Computed values

r2SCAN and r2SCAN+rVV10 run on Mo2Se6W (space group No. 187) finished: static dielectric constant = 12.1
DFT-r2SCAN run on ZnC4O4·2H2O (space group No. 15) finished: static dielectric constant = 5.6
DFT-r2SCAN run on AuCuS (space group No. 63) finished: static dielectric constant = 12.7
r2SCAN and HSE06 run on LaMgO6RuSr (space group No. 7) finished: static dielectric constant = 21.5
DFT-r2SCAN run on Ba2O5Se (space group No. 107) finished: static dielectric constant = 10.4
DFT-r2SCAN run on F2Ga (space group No. 15) finished: static dielectric constant = 23.7
r2SCAN and r2SCAN+rVV10 run on palladium bromide (space group No. 15) finished: static dielectric constant = 6.3
DFT-r2SCAN run on chalcopyrite BCuSe2 (space group No. 122) finished: static dielectric constant = 9.9
DFT-r2SCAN run on Na2Ga2GeS6 (space group Fdd2) finished: static dielectric constant = 8.4
DFT-r2SCAN run on Ba3GeO5 (space group P4/ncc) finished: static dielectric constant = 19.1
r2SCAN and r2SCAN+rVV10 run on Cu2KNbSe4 (space group No. 40) finished: static dielectric constant = 10.3
r2SCAN and HSE06 run on CuMg5O6 (space group C2/m) finished: static dielectric constant = 11.1
r2SCAN and r2SCAN+rVV10 run on MgZnTe2 (space group I-42d) finished: static dielectric constant = 8.7
DFT-r2SCAN run on GaAlO3 (space group Pna21) finished: static dielectric constant = 13.1
r2SCAN and r2SCAN+rVV10 run on Ca3GeSe4 (space group No. 25) finished: static dielectric constant = 34.5
r2SCAN and r2SCAN+rVV10 run on BiCs3O3 (space group No. 198) finished: static dielectric constant = 8.3